| formula | space group | case | functional | remark | result |
|---|---|---|---|---|---|
| hexagonal SnGe | P63/mmc | - | PBE+SOC | doubtful | electronic density of states near the Fermi level (within about 0.2 eV) 0.476 states/eV per atom |
| orthorhombic Fe2ReYSi2 | Cmmm | at the lattice parameters of YReRu2Si2 | optB88-vdW | - | electronic density of states near the Fermi level (within about 0.2 eV) 1.048 states/eV per atom; spin polarization near E_F -25.53 %; highest spin magnetic moment among all atomic sites 1.717 μB |